Simulation summary

SiCl3CH3 adsorbed on Si-terminated ZrSi2(021) (axes c < a < b); rev-vdW-DF2; carbon–hydrogen bond length in the adsorbate 1.10 Å; carbon–silicon bond length in the adsorbate 1.85 Å; longest Si-Cl bond length in the adsorbate 2.06 Å
WO(C2H5)F3/W(110) adsorption system; rev-vdW-DF2; carbon–hydrogen bond length in the adsorbate 1.18 Å; C–C bond length in the adsorbate 1.52 Å; longest W-F bond length in the adsorbate 2.11 Å; tungsten–oxygen bond length in the adsorbate 2.14 Å
CH3F/Pt(111) adsorption system; rev-vdW-DF2; carbon–hydrogen bond length in the adsorbate 1.10 Å; carbon–fluorine bond length in the adsorbate 1.41 Å
Ru(tmm)(CO)2 adsorbed on Ru(10-11), tmm: trimethylenemethane; rev-vdW-DF2; carbon–hydrogen bond length in the adsorbate 1.15 Å; longest C-O bond length in the adsorbate 1.31 Å
CH3F/Rh(111) adsorption system; rev-vdW-DF2; carbon–hydrogen bond length in the adsorbate 1.10 Å; carbon–fluorine bond length in the adsorbate 1.41 Å
CH4/MoSi2(10-11) (hexagonal phase, Si termination); rev-vdW-DF2; carbon–hydrogen bond length in the adsorbate 1.10 Å
Si-terminated PtSi(011) slab (axes b < a < c) carrying adsorbed SiF3CH3; rev-vdW-DF2; carbon–hydrogen bond length in the adsorbate 1.10 Å; carbon–silicon bond length in the adsorbate 1.83 Å; silicon–fluorine bond length in the adsorbate 1.59 Å
CH4 on Al/Ni-terminated NiAl(110) with 5.3 preadsorbed CH3 per nm², cell cross-section 0.94 nm^2; rev-vdW-DF2; carbon–hydrogen bond length in the adsorbate 1.10 Å
Al/Sc-terminated Al3Sc(111) with adsorbed Sc(CH3)Br2; rev-vdW-DF2; carbon–hydrogen bond length in the adsorbate 1.11 Å
CH3F adsorbed on Ni/Si-terminated NiSi(111); rev-vdW-DF2; carbon–hydrogen bond length in the adsorbate 1.10 Å; carbon–fluorine bond length in the adsorbate 1.41 Å
CH4 on Si-terminated Mo3Si(110); rev-vdW-DF2; carbon–hydrogen bond length in the adsorbate 1.10 Å
TaHCp2 adsorbed on N-terminated ε-TaN(10-11); rev-vdW-DF2 (remark: a pose with a barely broken bond is lower; some starts fell apart, so it may be short-lived); carbon–hydrogen bond length in the adsorbate 1.15 Å; tantalum–hydrogen bond length in the adsorbate 1.92 Å